Q: What does DFT (LDA) give for a thin film exposing the (110) face of Rh₈W (~11 Å slab cut parallel to {100} of the cubic parent structure, with Pd occupying the outermost Rh sites)?
A: The work function φ is 5.1 eV.

Task: estimate the DFT (r2SCAN) result for a (10-11) film of YSi2 (about 8 Å thick, with Sn for the outermost Si).
Answer: work function φ 4.1 eV

Task: estimate the DFT (r2SCAN) result for the (110) facet of MgCa₄ (P4̄2₁c) (d_slab = 5.0 Å).
Answer: work function φ 2.6 eV

Q: What does DFT (LDA) give for the (100) facet of Pd₂CeSi₂ (I4/mmm) (d_slab = 8.3 Å)?
A: The work function φ is 4.2 eV.

Q: What does MGGAC give for a thin film exposing the (010) face of In₆Mg₅Sr (approximately 7 Å in thickness, {110}-oriented in the parent tetragonal frame, aluminum in place of the outermost indium)?
A: The work function φ is 3.8 eV.

Task: estimate the DFT (PBEsol) result for the (100) facet of SnAg₅ (Cmmm) (d_slab = 6.3 Å).
Answer: work function φ 4.4 eV

Q: What does rev-vdW-DF2 give for a (110) film of CaNbRh2 (about 9 Å thick (on the ordered crystal's own axes), with Li for the outermost Ca)?
A: The work function φ is 4.2 eV.

Task: estimate the optB88-vdW result for a thin film exposing the (001) face of Al₂AuZr (~13 Å thick, indexed on the ordered crystal's axes, outermost Al replaced by In).
Answer: work function φ 4.1 eV

Q: What does DFT (PBEsol) give for the (101̄0) facet of Al₃RhSc₃Si₂ (P6̄2m) (d_slab = 17.1 Å)?
A: The work function φ is 3.5 eV.

Q: What does HSEsol give for the (100) facet of Sn₂Nb (I4/mmm) (d_slab = 5.4 Å)?
A: The work function φ is 4.5 eV.

Q: What does DFT (r2SCAN) give for the (100) facet of Cr₂As (P4/nmm) (d_slab = 7.0 Å)?
A: The work function φ is 4.2 eV.

Task: estimate the DFT (PBEsol) result for the (001) surface of Zr6NbRh5 (Immm) (13.7 Å film).
Answer: work function φ 4.1 eV

Q: What does r2SCAN+SOC give for the (010) facet of W₆NbTa (Imm2) (d_slab = 11.2 Å)?
A: The work function φ is 4.8 eV.

Q: What does DFT (r2SCAN) give for the (100) surface of Ta2Au (Fmmm) (9.1 Å film)?
A: The work function φ is 4.0 eV.

Task: estimate the DFT (r2SCAN) result for the (001) facet of AgMgBa (Pnma) (d_slab = 4.5 Å).
Answer: work function φ 2.1 eV

Q: What does hybrid DFT (HSE06) give for the (001) facet of Al₂Ru (I4/mmm) (d_slab = 8.4 Å)?
A: The work function φ is 2.9 eV.

Q: What does r2SCAN+rVV10 give for the (100) facet of NiCoSi₂ (P2₁) (d_slab = 13.2 Å)?
A: The work function φ is 5.1 eV.

Task: estimate the DFT (r2SCAN) result for a (10-10) film of Hf6ZnSn2 (about 13 Å thick (on the ordered crystal's own axes), with Pb for the outermost Sn).
Answer: work function φ 4.1 eV

Task: estimate the DFT (PBEsol) result for the (112̄0) facet of Co₂RhLa₆ (P3̄1m) (d_slab = 3.5 Å).
Answer: work function φ 2.8 eV

Task: estimate the DFT (LDA) result for the (100) surface of CaZn2GaAl (I-4m2) (8.1 Å film) (remark: doubtful).
Answer: work function φ 3.7 eV

Q: What does r2SCAN+D3(BJ) give for a two-dimensional crystal of Zr₃Hf₂Se₄Te₆ (Cm) (2L)?
A: The work function φ is 5.0 eV.

Task: estimate the DFT (PBEsol) result for the (001) facet of PtLu₂ (Pnma) (d_slab = 12.7 Å).
Answer: work function φ 3.1 eV

Task: estimate the r2SCAN+SOC result for the (001) facet of Ga₅Zn₂Ag₄ (C2/m) (d_slab = 12.6 Å).
Answer: work function φ 4.4 eV

Task: estimate the HSE12s result for the (110) surface of TaPt (P4/nmm) (7.1 Å film).
Answer: work function φ 4.7 eV